Simulation summary

When ordered Ba₀.₅Sr₀.₂₅Ca₀.₂₅S (P2/m) is calculated with PET-MAD-S 1.6 (machine-learned potential), the bulk modulus B is 51 GPa. We ran PET-OMat-S (machine-learned potential) on ZnCs₂SbH (P2₁/m) and found that its bulk modulus B is 13 GPa. When LiMn3Pt4Sn4 (P-43m) is calculated with r²SCAN, the bulk modulus B is 106 GPa. When ordered VSe₀.₂₅S₀.₇₅ (Pm) is calculated with PET-OMat-S (machine-learned potential), the bulk modulus B is 122 GPa. We ran GGA-PBEsol on Sc2CoAl4Ge2 (I4/mmm) and found that its bulk modulus B is 104 GPa. We ran GGA-PBEsol on Al₄Ga₃N₃As₄ (Imm2) and found that its bulk modulus B is 102 GPa. When Mg₂PbGe₃Sn₂Se₈ (C2/m) is calculated with PET-OMat-S (machine-learned potential), the bulk modulus B is 53 GPa. We ran GGA-PBEsol on Ag₃K₃SbAs (R3m) and found that its bulk modulus B is 24 GPa. When Fe2Pd8Al (C2/m) is calculated with GGA-PBEsol, the bulk modulus B is 191 GPa. When perovskite rubidium copper trifluoride (I4/mcm) is calculated with PET-MAD-S 1.6 (machine-learned potential), the bulk modulus B is 42 GPa. We ran GGA-PBEsol on Sn₅BaTe₆ (C2/m) and found that its bulk modulus B is 43 GPa. We ran GGA-PBEsol on ordered CoGa₀.₂Al₀.₈ (P4/mmm) and found that its bulk modulus B is 196 GPa. We ran MACE-MPA-0 (machine-learned potential) on Mg₅Sb (Cmmm) and found that its bulk modulus B is 46 GPa. When VNb₂ZrN₄ (Pmm2) is calculated with PET-OMAD-S (machine-learned potential), the bulk modulus B is 283 GPa. When ordered LaLuTeSe₀.₅S₀.₅ (P2/m) is calculated with GGA-PBEsol, the bulk modulus B is 73 GPa. We ran PET-OMat-S (machine-learned potential) on Zr2AuC (Cmcm) and found that its bulk modulus B is 146 GPa. When AlMg2SbO6 (R3) is calculated with GGA-PBEsol, the bulk modulus B is 186 GPa. When GaAlBaSe₄ (Ama2) is calculated with r²SCAN, the bulk modulus B is 30 GPa. We ran BEEF-vdW on TaSi3Ge4 (P-43m) and found that its bulk modulus B is 67 GPa. When Ni3AgAl4 (P4/mmm) is calculated with SevenNet-l3i5 (machine-learned potential), the bulk modulus B is 144 GPa. When Cu₈AuNi₂ (C2/m) is calculated with EAM (force field), the bulk modulus B is 112 GPa. We ran PET-OMat-S (machine-learned potential) on Ru₈V₅TaSc₂ (I4/mmm) and found that its bulk modulus B is 203 GPa. When Zr₃NO (R3̄) is calculated with MACE-MPA-0 (machine-learned potential), the bulk modulus B is 188 GPa. When NiCoBaP₂ (I4̄m2) is calculated with MACE-MPA-0 (machine-learned potential), the bulk modulus B is 85 GPa. We ran GGA-PBEsol on Pt₃PdCo₈Ni₄ (P3m1) and found that its bulk modulus B is 238 GPa. We ran GGA-PBEsol on AgCaBa₄ (P4/mmm) and found that its bulk modulus B is 14 GPa. When IrTi₂WO₈ (Cmm2) is calculated with MACE-MPA-0 (machine-learned potential), the bulk modulus B is 204 GPa. When ordered In₀.₈Ga₀.₂P (I4̄m2) is calculated with SevenNet-0 (machine-learned potential), the bulk modulus B is 58 GPa. When In₄Ag₅ (P1̄) is calculated with GGA-PBEsol, the bulk modulus B is 74 GPa. When TaRhNiCu (I-4m2) is calculated with GGA-PBEsol, the bulk modulus B is 242 GPa. We ran PET-OMAD-S (machine-learned potential) on SnTiZr (P4/nmm) and found that its bulk modulus B is 105 GPa. We ran SevenNet-0 (machine-learned potential) on Al₄PtNiIr₄Mn₂Hf₄ (I4̄2m) and found that its bulk modulus B is 164 GPa.